Q: What does r²SCAN+rVV10 give for InHg₂AgS₄ (Cm, No. 8)?
A: The Ag 4d electron count per atom (filled states) is 9.8, the normalized first moment of the occupied Ag 4d projected density of states about EF is -3.18 eV, the Hg 5d electron count per atom (filled states) is 9.9, the normalized first moment of the occupied Hg 5d projected density of states about EF is -6.88 eV, the In 5s electron count per atom (filled states) is 1.0 and the normalized first moment of the occupied In 5s projected density of states about EF is -7.14 eV.